crystal	case	method	remark	D_0 [eV]
unimolecular decomposition of GeFBr₃(g) to GeBr₃(g) and F(g)	-	B2GP-PLYP-D3(BJ)//ωB97X-D3(BJ)	not checked against measurements	4.92
gas-phase dissociation AlBr3(SMe2) → AlBr2(SMe2) + Br	-	ωB97M-V//ωB97X-D3(BJ)	not checked against measurements	4.51
homolytic cleavage of the Co–I bond in gaseous CoI	-	ωB97M-V//ωB97X-D3(BJ)	not checked against measurements; includes a large, rough spin-orbit shift	2.93
gas-phase dissociation CuCp(NMe3) → Cu(NMe3) + Cp	-	ωB97M-V//ωB97X-D3(BJ)	not checked against measurements	3.31
the gas-phase dissociation As(iPr)Cl2 → AsCl2 + iPr	-	r²SCAN-D4//ωB97X-D3(BJ)	not checked against measurements	2.24
unimolecular decomposition of NbOF₃(g) to NbOF₂(g) and F(g)	-	B2GP-PLYP-D3(BJ)//ωB97X-D3(BJ)	not checked against measurements	6.22
unimolecular decomposition of AlF₂Cl(g) to AlF₂(g) and Cl(g)	-	B2GP-PLYP-D3(BJ)//ωB97X-D3(BJ)	not checked against measurements	4.91
the gas-phase dissociation Rh(NH2)(OAc)2 → Rh(NH2)(OAc) + OAc	-	B2GP-PLYP-D3(BJ)//ωB97X-D3(BJ)	not checked against measurements	3.29
the gas-phase dissociation ZnMe(dmae) → ZnMe + dmae	dmae: 2-dimethylaminoethoxo	ωB97M-V//ωB97X-D3(BJ)	not checked against measurements	4.20
the gas-phase dissociation AlCl(NH2) → Al(NH2) + Cl	-	CCSD(T)//ωB97X-D3(BJ)	not checked against measurements	3.26
gas-phase dissociation Al(acac) → Al + acac	acac: acetylacetonato	PBE0-D3(BJ)//ωB97X-D3(BJ)	not checked against measurements	5.05
bond scission in a free La(OH) molecule yielding La and OH	-	ωB97M-V//ωB97X-D3(BJ)	not checked against measurements; an atom's spin-orbit lowering may be too small	5.40
unimolecular decomposition of WO(OH)₂(g) to W(OH)₂(g) and O(g)	-	ωB97M-V//ωB97X-D3(BJ)	not checked against measurements; a ground state's spin is unsure	7.36
unimolecular decomposition of NClBr(g) to NCl(g) and Br(g)	-	r²SCAN-D4//ωB97X-D3(BJ)	not checked against measurements	1.52
the gas-phase dissociation GeClBr2 → GeClBr + Br	-	B2GP-PLYP-D3(BJ)//ωB97X-D3(BJ)	not checked against measurements	1.45
the gas-phase dissociation Ru(CO)2(PH3) → Ru(CO)(PH3) + CO	-	PBE0-D3(BJ)//ωB97X-D3(BJ)	not checked against measurements; a ground state's spin is unsure	1.95
removal of CF₃ from gaseous Sb(CF₃)Cl₂ to leave SbCl₂	-	PBE0-D3(BJ)//ωB97X-D3(BJ)	not checked against measurements	2.14
the gas-phase dissociation VF → V + F	-	B2GP-PLYP-D3(BJ)//ωB97X-D3(BJ)	not checked against measurements; a ground state's spin is unsure	5.47
gas-phase dissociation GeMe3(SiCl3) → GeMe3 + SiCl3	-	ωB97M-V//ωB97X-D3(BJ)	not checked against measurements	3.37
gas-phase dissociation GaMe3(AsH3) → GaMe2(AsH3) + CH3	-	ωB97M-V//ωB97X-D3(BJ)	not checked against measurements	3.28
removal of NCO from gaseous BH₂(NCO) to leave BH₂	-	CCSD(T)//ωB97X-D3(BJ)	not checked against measurements	5.87
the gas-phase dissociation InH3(AsH3) → InH2(AsH3) + H	-	PBE0-D3(BJ)//ωB97X-D3(BJ)	not checked against measurements	2.96
unimolecular decomposition of AlH₂I(g) to AlH₂(g) and I(g)	-	B2GP-PLYP-D3(BJ)//ωB97X-D3(BJ)	not checked against measurements	3.60
unimolecular decomposition of TaClBr(g) to TaCl(g) and Br(g)	-	PBE0-D3(BJ)//ωB97X-D3(BJ)	not checked against measurements; includes a large, rough spin-orbit shift; a ground state's spin is unsure	4.62